LAK on r2SCAN geometries predicts that a Zn atom (bonded to 4 O; 2.66 Å from the defect) at interstitial H (charge +1; as a hydroxyl; nearest metals Ga at 2.4 Å, Ga at 2.6 Å, Zn at 2.7 Å, Zn at 2.9 Å and In at 3.2 Å) in reduced-density amorphous InGaZnO₄ (ρ = 4.75 g cm⁻³) (remark: such values missed their lab check; a learned potential made the glass) has a zinc-67 quadrupolar coupling C_Q of 32.0 MHz.
r2SCAN meta-GGA predicts that an O atom (bonded to 1 In and 3 Zn; 3.72 Å from the defect) at an O vacancy (charge +2; the missing O was bonded to 2 In, 1 Ga and 1 Zn; nearest metals In at 2.3 Å, In at 2.3 Å, Zn at 2.5 Å, Ga at 2.9 Å and In at 3.3 Å) in amorphous InGaZnO_x (In/Ga/Zn molar ratio 5/1/3) (remark: such values missed their lab check; a learned potential made the glass; the structure isn't a minimum in HSE06; includes a lasting rearrangement of the glass) has a ¹⁷O quadrupole coupling constant (C_Q) of 3.01 MHz and an EFG asymmetry parameter η of 0.45.
optB88-vdW//r2SCAN+rVV10 gives (benzene)(1,3-cyclohexadiene)ruthenium adsorbed on a full inhibitor layer of acetic acid (bound by AcOH → C2H3O2* + ½ H2; 7.6 per nm²) on bare Ru(0001) (1.57 nm² cell) (remark: not checked against measurements) an energy change on adsorption of the intact molecule (negative if bound) of -0.53 eV.
TASK on r2SCAN geometries predicts that hexagonal ZnO (P63mc) with Y substituting for 2.78% of the Zn atoms (1.2×10²¹ cm⁻³) (periodic neutral impurities, r2SCAN lattice of the undoped host, spin-orbit coupling neglected) (remark: not checked against measurements) has a number of conduction-band electrons per donor of 1.
HSE06 on r2SCAN+rVV10 geometries gives ZrO₂ (polar orthorhombic Pca2₁) doped with Ba on 3.12% of the cation sublattice and charge-balanced by vacancies on 1.56% of O sites (+2% biaxially strained (001) film, disorder represented by a single Zr₃₁BaO₆₃ SQS, concerted polarization flip, polar and spacer layers exchanging roles) (remark: not checked against measurements; may be too low, as this method's own top may lie elsewhere) a switching barrier E_b of 12.9 meV per formula unit.
GGA-PBEsol predicts that wurtzite AlN containing 16.7 at.% scandium relative to total cations ((0001) film, 0% biaxial strain, one Al₄₀Sc₈N₄₈ SQS) (remark: the same calculation in r2SCAN+rVV10 missed its lab check) has a k_t² of 13.9 %.
PBEsol ΔSCF on HSE06 geometries predicts that an O atom (bonded to 4 Al at 1.75 to 2.28 Å; 2.1 Å from the defect's centre; 5.5 Å into the amorphous Al2O3 from the interface) at an O vacancy (charge +2; 4.4 Å into the amorphous Al2O3 from the interface) in a stack of amorphous Al2O3 on amorphous SiO2 (remark: atoms' shifts narrowly missed their lab check; one small model of the interface; includes a wider rearrangement of the stack) has a core-hole screening part of the oxygen 1s XPS peak shift from the mean position inside the defect-free amorphous Al₂O₃ layer of -0.36 eV.
transition-state theory with Eckart tunneling on PW6B95-D3(BJ)//ωB97X-D3(BJ) gives the gas-phase reaction Al(CH3)3 + Si(OH)(OSiH3)3 → Al(OSi(OSiH3)3)(CH3)2 + CH4 (second reactant: a molecular model of a lone silanol; surface modeled: silica) (remark: not checked against measurements; overstated, as the saddle lies below the reactants) a base-10 logarithm of the limiting high-pressure rate constant k_∞ in cm³ molecule⁻¹ s⁻¹ at 100 °C of -12.2, a base-10 logarithm of the limiting high-pressure rate constant k_∞ in cm³ molecule⁻¹ s⁻¹ at 200 °C of -13.0, a base-10 logarithm of the limiting high-pressure rate constant k_∞ in cm³ molecule⁻¹ s⁻¹ at 300 °C of -13.5 and a base-10 logarithm of the limiting high-pressure rate constant k_∞ in cm³ molecule⁻¹ s⁻¹ at 400 °C of -13.9.
r2SCAN + Boltzmann transport gives thin SiO₂ layer, melted and quenched, on top of an fcc-Al(111) surface (38×10¹⁸ atoms/m² layer, arithmetic mean of 2 samples, lateral supercell area 111 Å²) (remark: this method missed its lab check; a learned potential made the layer) a diffuse scattering fraction 1 - p (0 for specular scattering) of 0.888 and a one surface's contribution to (ρ − ρ_0)d in a thick film of 8.41 μΩ cm nm.
optB88-vdW//rev-vdW-DF2 predicts that SiN(CH₃)₂* → N(CH₃)₂* + Si* on the Co/Si-terminated CoSi(100) surface (remark: not checked against measurements) has an energy change of the surface reaction, each species adsorbed on its own of -0.20 eV.
HSE06 hybrid DFT predicts that antimony at the zirconium position (Sb_{Zr}) in ferroelectric orthorhombic zirconia (each chemical potential set to the energy per atom of the pure element) (remark: a hybrid suits this metal reservoir poorly; not checked against measurements) has a formation energy (E_F = E_g/2) of 7.25 eV, a defect charge state q (E_F at midgap) of 1 e, an energy of formation for net charge +1 with the electron chemical potential at the VBM of 4.49 eV and an energy of formation for net charge -1 with the electron chemical potential at the VBM of 10.95 eV.
RPBE//r2SCAN+rVV10 predicts that the reaction Si2H6(g) → Si2H5* + H* (dissociative adsorption) at neighbouring atoms of two dimers in one row (bare Si and bare Si) on 2×1 reconstruction of the clean Si(001) surface (2.36 nm² surface cell) (remark: not checked against measurements) has an adsorption energy of the reactant before it reacts (negative values mean binding) of 0.13 eV and a reaction energy from separated reactants to product of -1.39 eV.
CCSD(T) with measured sublimation enthalpies predicts that the reaction MoO2(acac)2(g) + 12/7 Al(CH3)3(g) → Mo(s) + 12/7 Al(acac)(CH3)2(g) + 2/7 Hacac(g) + 3/7 CHCCCH(g) + 2 H2O(g) (Hacac: acetylacetone (enol), acac: acetylacetonate) has a heat of reaction at 298 K (ΔH) of -1.67 eV.
r2SCAN+rVV10 predicts that a surface O atom (bonded to 2 Hf; 3.6 Å below the adsorbate-free surface's top heavy atom) beside intact adsorbed SiMe2(NMe2)2 on fluorinated monoclinic HfO2(-111), with 18.3 F per nm² (coverage 0.76 per nm²) (remark: the surface is metastable, as it has a lower form; a bond of the surface opens) has a minimum bond distance r_min(O–Hf) of 1.89 angstrom and a longest O-Hf bond distance of 1.97 angstrom.
B3LYP-D4/C-PCM with no outer waters gives [Co(C₃H₄N₂)(H₂O)₅]²⁺(aq) (octahedral, quartet, ligand bound by 1 ring N, protonated at ring N; ligand, in any protonation state: pyrazole) a length of the O–H bond to the most positive H atom of 0.971 angstrom, a ZPE of 512.5 kJ/mol and a Co coordination number of 6.
transition-state theory on rev-vdW-DF2//r2SCAN+rVV10 gives the reaction SiMe3(OMe) → SiMe3* + OMe* (SiMe3(OMe) = methoxytrimethylsilane) on amorphous Al2O3 with 7.2 OH per nm² (1.11 nm² cell, gas at 10 Pa) (remark: this method missed its lab check on sticking probabilities; one patch of a glass that a learned potential made; the slab has a lower form; with estimated vibrations) a lg(k/s⁻¹) for the reaction starting from the adsorbed state, 250 °C of 2.0.